Task: estimate the r2SCAN on PBEsol geometries result for randomly placed interstitial H atoms in NiSi2 (space group Fm-3m) (12.1 per 100 lattice sites) (remark: many defects may have changed form on relaxing; not fully relaxed).
Answer: approximate Ni share of the projected DOS at the Fermi level 66 %, approximate Si share of the projected DOS at the Fermi level 33 % and approximate H share of the projected DOS at the Fermi level 1 %

Q: What does r2SCAN on PBEsol geometries give for a random distribution of interstitial nitrogen in tungsten (W) (space group Im-3m) (N_defects/N_sites = 6.0/100)?
A: The approximate W share of the projected DOS at the Fermi level is 99 % and the approximate N share of the projected DOS at the Fermi level is 1 %.

Task: estimate the r2SCAN on PBEsol geometries result for random substitution of carbon by hydrogen in tungsten carbide (WC) (space group P-6m2) (c = 2.9/100 per lattice site, or 6% relative to C sites only).
Answer: approximate W share of the projected DOS at the Fermi level 94 %, approximate C share of the projected DOS at the Fermi level 6 % and approximate H share of the projected DOS at the Fermi level 0.0 %

Task: estimate the r2SCAN on PBEsol geometries result for randomly located silicon vacancy defects (V_Si) in ruthenium monosilicide (RuSi) (space group Pm-3m) (c = 6.1/100 per lattice site, or 12% relative to Si sites only).
Answer: approximate Si share of the projected DOS at the Fermi level 3 % and approximate Ru share of the projected DOS at the Fermi level 97 %

Q: What does r2SCAN on PBEsol geometries give for random substitution of nitrogen by chlorine in ditungsten nitride (W2N) (space group I41/amd) (c = 12.0/100 per lattice site, or 36% relative to N sites only) (remark: the lattice partly rebuilt itself on relaxing; a cell changed shape, which a film might not allow; not fully relaxed)?
A: The approximate W share of the projected DOS at the Fermi level is 94 %, the approximate N share of the projected DOS at the Fermi level is 4 % and the approximate Cl share of the projected DOS at the Fermi level is 2 %.

Task: estimate the r2SCAN on PBEsol geometries result for amorphous solid Mo48Si12C40 (liquid-quenched) (remark: some light atoms bonded to each other; a learned potential made the glass).
Answer: approximate Mo share of the PDOS at EF 90 %, approximate Si share of the PDOS at EF 2 % and approximate C share of the PDOS at EF 8 %

Q: What does r2SCAN on PBEsol geometries give for a random distribution of interstitial carbon in nickel monoaluminide (NiAl) (space group Pm-3m) (defect-to-lattice-site ratio 11.8:100, DFT site search used to set the initial position) (remark: the interstitials may not be on their most stable site; many interstitials left their starting site; the lattice partly rebuilt itself on relaxing; a cell changed shape, which a film might not allow; not fully relaxed)?
A: The approximate Ni share of the projected DOS at the Fermi level is 85 %, the approximate Al share of the projected DOS at the Fermi level is 8 % and the approximate C share of the projected DOS at the Fermi level is 7 %.

Q: What does r2SCAN on PBEsol geometries give for randomly placed N atoms on C sites in TiC (space group Fm-3m) (5.8 per 100 lattice sites, or 12% of the C sites)?
A: The approximate Ti share of the projected DOS at the Fermi level is 74 %, the approximate C share of the projected DOS at the Fermi level is 24 % and the approximate N share of the projected DOS at the Fermi level is 3 %.

Task: estimate the r2SCAN on PBEsol geometries result for a random distribution of interstitial hydrogen in ruthenium (Ru) (space group P63/mmc) (N_defects/N_sites = 12.0/100).
Answer: approximate Ru share of the projected DOS at the Fermi level 100 % and approximate H share of the projected DOS at the Fermi level 0.0 %

Q: What does r2SCAN on PBEsol geometries give for chemical (antisite) disorder in CuAl intermetallic (space group C2/m) (long-range order parameter S = 0.00, with 1 fully ordered and 0 fully disordered) (remark: the lattice partly rebuilt itself on relaxing; a cell changed shape, which a film might not allow; not fully relaxed)?
A: The approximate Al share of the projected DOS at the Fermi level is 28 % and the approximate Cu share of the projected DOS at the Fermi level is 72 %.

Q: What does r2SCAN on PBEsol geometries give for amorphous solid Al2Ti (liquid-quenched) (remark: a learned potential made the glass)?
A: The approximate Al share of the PDOS at EF is 10 % and the approximate Ti share of the PDOS at EF is 90 %.

Q: What does r2SCAN on PBEsol geometries give for random substitution of silicon by platinum in platinum silicide (PtSi) (space group Pnma) (c = 12.0/100 per lattice site, or 24% relative to Si sites only) (remark: the perfect host distorts too; the lattice partly rebuilt itself on relaxing; a cell changed shape, which a film might not allow)?
A: The approximate Si share of the projected DOS at the Fermi level is 11 % and the approximate Pt share of the projected DOS at the Fermi level is 89 %.